First-principles data

With r²SCAN, we obtain for boron incorporated on the oxygen sublattice (B_O) in wurtzite beryllium oxide (remark: this charge state isn't settled) a r_min(B–Be), charge state q = -1 of 1.76 Å, a B off-site displacement, q = -1 of 0.03 Å, a r_min(B–Be), charge state q = -2 of 1.72 Å, a B off-site displacement, q = -2 of 0.07 Å, a r_min(B–Be), charge state q = -3 of 1.69 Å and a B off-site displacement, q = -3 of 0.22 Å.